According to r2SCAN+rVV10 with independent particles and HSE06's gap, where absorption reaches 1 per μm, PtSc6Cl10 (P-1) (remark: by direct transitions alone, 0.16 eV above the indirect gap) has a photon energy at α = 1 × 10⁴ cm⁻¹ of 1.36 eV.

According to r2SCAN with independent particles and HSE06's gap, where absorption reaches 1 per μm, monoclinic Hg2Sb4O5Br4 (C2) has a photon energy at α = 1 × 10⁴ cm⁻¹ of 3.19 eV.

At the r2SCAN+rVV10 with independent particles and r2SCAN+rVV10's gap, where absorption reaches 1 per μm level, tetragonal AgInI2 (I4/mcm) shows a photon energy at α = 1 × 10⁴ cm⁻¹ of 2.09 eV.

At the r2SCAN with independent particles and HSE06's gap, where absorption reaches 1 per μm level, trigonal Ba2MgMoN4 (P3_121) (remark: by direct transitions alone, 0.30 eV above the indirect gap) shows a photon energy at α = 1 × 10⁴ cm⁻¹ of 3.62 eV.

According to r2SCAN with independent particles and HSE06's gap, where absorption reaches 1 per μm, rhombohedral LiYS2 (R-3m) (remark: by direct transitions alone, 1.11 eV above the indirect gap) has a photon energy at α = 1 × 10⁴ cm⁻¹ of 4.01 eV.

At the r2SCAN with independent particles and optB86b-vdW's gap, where absorption reaches 1 per μm level, Sn2NBr (C2/c) (remark: by direct transitions alone, 1.08 eV above the indirect gap) shows a photon energy at α = 1 × 10⁴ cm⁻¹ of 1.27 eV.

According to r2SCAN+rVV10 with independent particles and HSE06's gap, where absorption reaches 1 per μm, beta-gallium(II) sulfide (P6_3/mmc) (remark: by direct transitions alone, 0.51 eV above the indirect gap) has a photon energy at α = 1 × 10⁴ cm⁻¹ of 2.91 eV.

According to r2SCAN with independent particles and optB86b-vdW's gap, where absorption reaches 1 per μm, orthorhombic TaI2Br2 (Immm) has a photon energy at α = 1 × 10⁴ cm⁻¹ of 1.51 eV.

According to r2SCAN with independent particles and G0W0's gap, where absorption reaches 1 per μm, Hg8Sb3O4F15 (P-1) (gap: G0W0, wavelength: 589, thickness: 500) (remark: by direct transitions alone, 0.11 eV above the indirect gap) has a photon energy at α = 1 × 10⁴ cm⁻¹ of 4.20 eV.

At the r2SCAN+D4 with independent particles and r2SCAN+D4's gap, where absorption reaches 1 per μm level, trigonal LuCdCCl (P-3m1) shows a photon energy at α = 1 × 10⁴ cm⁻¹ of 1.82 eV.

According to r2SCAN+rVV10 with independent particles and HSE06's gap, where absorption reaches 1 per μm, monoclinic KNbO2F2 (P2_1/m) (gap: HSE06, wavelength: 589, thickness: 500) has a photon energy at α = 1 × 10⁴ cm⁻¹ of 5.56 eV.

At the r2SCAN+rVV10 with independent particles and HSE06's gap, where absorption reaches 1 per μm level, tetragonal Li2CuVS4 (P-42m) (remark: by direct transitions alone, 0.53 eV above the indirect gap) shows a photon energy at α = 1 × 10⁴ cm⁻¹ of 2.87 eV.